Calculated properties

compound	symmetry	case	method	remark	result
ZrTe2	P63mc	-	SCAN+rVV10	-	N(E) within ~0.2 eV of E_F 0.271 states/eV per atom
HfSe6Sr2Ti	P4mm, #99	-	DFT-HSE06	-	N(E) within ~0.2 eV of E_F 0.088 states/eV per atom
CTeV2	P63/mmc, #194	-	DFT (LDA)	-	N(E) within ~0.2 eV of E_F 0.933 states/eV per atom
B2Co5	Cmmm, #65	-	rVV10	doubtful: it relaxed to a cell whose proportions differ from the given one's by over 8%	N(E) within ~0.2 eV of E_F 1.122 states/eV per atom; spin polarisation in the vicinity of the Fermi level -53.52 %; largest single-site spin moment (m_max) 1.747 Bohr magnetons; MAE per atom (> 0 for easy axis) 0.065 meV/atom; K_u 1.113 MJ/m³; orbital part of the moment on the most strongly magnetic element 0.051 Bohr magnetons
Au4LiMnZn2	P4/mmm, #123	same cell size and shape as MnFeAu4Zn2	DFT-r2SCAN	-	N(E) within ~0.2 eV of E_F 0.292 states/eV per atom; spin polarisation in the vicinity of the Fermi level -15.34 %; largest single-site spin moment (m_max) 4.179 Bohr magnetons
BaCd3O4	Cmmm	on the lattice of BaSr3O4	DFT-r2SCAN	-	N(E) within ~0.2 eV of E_F 0.188 states/eV per atom
Zr2MoGe2	P4/mbm	+1% biaxial strain in the (100) plane	vdW-DF3-opt1	doubtful: the k-mesh, or the interpolation on it, may be too coarse	N(E) within ~0.2 eV of E_F 0.312 states/eV per atom
Te6TiVZr	Cm, #8	+1.6% biaxial strain parallel to (001)	rVV10	-	N(E) within ~0.2 eV of E_F 0.666 states/eV per atom; spin polarisation in the vicinity of the Fermi level 62.04 %; largest single-site spin moment (m_max) 1.614 Bohr magnetons; strain energy 3.095 meV/atom; average in-plane normal stress (+ tensile, − compressive) 0.942 GPa
SrRhIrGe2	I-4m2	+1% biaxial strain in the (110) plane	DFT-r2SCAN	-	N(E) within ~0.2 eV of E_F 0.245 states/eV per atom; strain energy 2.147 meV/atom; average in-plane normal stress (+ tensile, − compressive) 1.929 GPa
hcp Ru	P63/mmc	+3.38% shear strain between [1-100] and [0001]	BEEF-vdW	-	N(E) within ~0.2 eV of E_F 0.893 states/eV per atom; ⟨v_F⟩ 6.008 10⁵ m/s; strain energy 8.988 meV/atom; shear stress 6.070 GPa
HgNi2Sc3	P4/mmm, #123	-	DFT-PBEsol	-	N(E) within ~0.2 eV of E_F 0.687 states/eV per atom; isotropic shear modulus μ (Hill approximation) 45.07 GPa; Hill Young's modulus E_H 118.5 GPa; elastic stiffness coefficient c11 172.7 GPa; elastic stiffness coefficient c12 65.17 GPa; elastic stiffness coefficient c13 84.27 GPa
Co3MnPt2	C2/m, #12	+1.5% strain along [010], no Poisson relaxation	DFT-HSE06	doubtful: the cell isn't fully relaxed	N(E) within ~0.2 eV of E_F 0.297 states/eV per atom; spin polarisation in the vicinity of the Fermi level -32.53 %; largest single-site spin moment (m_max) 4.186 Bohr magnetons; strain energy 7.367 meV/atom; uniaxial stress σ (positive in tension) 0.851 GPa